First-principles data

Within ωB97M-V//r2SCAN+rVV10, trihydrido(trimethylamine)aluminium adsorbed on a full inhibitor layer of (dimethylamino)trimethylsilane (bound by SiMe3(NMe2) + H* → SiC3H9* + C2H7N; 0.7 per nm²) on methylated a-SiO2 (SiOCH model) with 2.8 Si-CH3 and 1.4 OH per nm² (1.45 nm² cell) (remark: not checked against measurements; one patch of a glass that a learned potential made; the slab may have a lower form) is found to have a non-dissociative adsorption energy (negative if bound) of -0.59 eV.
Within optB88-vdW//r2SCAN+rVV10, the reaction MoCl5 → MoCl4* + Cl* at a full inhibitor layer of acetylacetone (enol) (bound by Hacac + OH* → C5H7O2* + H2O; 3.3 per nm²) on amorphous HfO2 surface bearing 6.7 OH groups per nm² (1.19 nm² cell) (remark: not checked against measurements; one patch of a glass that a learned potential made; the top may be a constrained point on the way into the layer; the top of the way in, as none of the reaction's own was located) is found to have an apparent activation energy relative to the separated reactants of 1.22 eV and a shift of the transition-state energy by the inhibitor, inhibited less uninhibited surface, each at its best site of 3.58 eV.
H2 adsorbed on amorphous MoO3 with 4.1 OH per nm² (a model of molybdenum's native oxide), carrying the product of O-H* + Ru(acac)3 → O-Ru(acac)2* + Hacac (1.46 nm² cell, gas at 10 Pa) was studied in transition-state theory on HSE06-D3(BJ)//r2SCAN+rVV10 (remark: not checked against measurements; one patch of a glass that a learned potential made; the precursor's own reaction is doubtful), where its log₁₀ of the equilibrium fractional surface coverage of the undissociated molecule at 250 °C, reactions excluded equals -7.1.
TiBr4 adsorbed on a full inhibitor layer of butanethiol (bound by BuSH → C4H9S* + ½ H2; 5.6 per nm²), less one molecule per cell, on pristine (100) surface of TiN (1.78 nm² cell) was studied in transition-state theory on optB88-vdW//r2SCAN+rVV10 (remark: not checked against measurements; the reference layer relaxed to a lower form; with estimated vibrations), where its log10 of the first-order rate constant for molecular desorption in s⁻¹ at 250 °C equals 12.2.
Within transition-state theory on r2SCAN+rVV10, the reaction Hf(NMe2)4 → C8H23HfN4* + H* (by C-H scission; Hf(NMe2)4 = tetrakis(dimethylamido)hafnium) at a full inhibitor layer of 1-octanethiol (bound by OctSH → C8H17S* + ½ H2; 5.7 per nm²), less one molecule per cell, on clean Ru(0001) surface (1.57 nm² cell, gas at 10 Pa) (remark: not checked against measurements; from a constrained structure, not a true saddle; the reference layer relaxed to a lower form; with estimated vibrations) is found to have an Arrhenius activation energy of the reaction from the adsorbed state at 250 °C of 2.80 eV, a log10(ν / s⁻¹) of the reaction out of the adsorbed state at 250 °C of 8.6, a log10 of the forward rate constant from the adsorbed state (s⁻¹) at 250 °C of -18.3 and a log10 of the fraction of impinging molecules that react at 250 °C of -32.6.
Within transition-state theory on r2SCAN+rVV10, the reaction Ta(NtBu)(NMe2)3 → C10H26N4Ta* + H* (by C-H scission; Ta(NtBu)(NMe2)3 = (tert-butylimido)tris(dimethylamido)tantalum) at a full inhibitor layer of aniline (bound by aniline → C6H6N* + ½ H2; 2.7 per nm²), less one molecule per cell, on clean W(110) surface (1.48 nm² cell, gas at 10 Pa) (remark: not checked against measurements; with estimated vibrations) is found to have a log10 of the reverse rate constant in s⁻¹ at 250 °C of 2.8 and a log10 of the fraction of impinging molecules that react at 250 °C of -4.4.
The reaction Ru(EtCp)2 → Ru(EtCp)* + EtCp* (Ru(EtCp)2 = bis(ethylcyclopentadienyl)ruthenium) at a full inhibitor layer of butyltrihydroxysilane (bound by Si(nBu)(OH)3 → SiC4H11O3* + ½ H2; 5.4 per nm²), less one molecule per cell, on clean Cu(111) surface (1.48 nm² cell) was studied in r2SCAN+rVV10 (remark: not checked against measurements; a surface atom is drawn up, over an unknown barrier; from a constrained structure, not a true saddle; the inhibitors move aside, over an unknown barrier; the reference layer relaxed to a lower form), where its apparent activation energy relative to the separated reactants equals 3.67 eV and its transition-state energy relative to the adsorbed state equals 4.22 eV.
Tris(acetylacetonato)rhodium adsorbed on a-Si3N4 surface bearing 4.3 NH2 groups and 4.3 NH groups per nm² (2.33 nm² cell, gas at 10 Pa) was studied in transition-state theory on rev-vdW-DF2//r2SCAN+rVV10 (remark: not checked against measurements; one patch of a glass that a learned potential made; the slab has a lower form), where its log₁₀ of the equilibrium fractional surface coverage of the undissociated molecule at 250 °C, reactions excluded equals -7.4.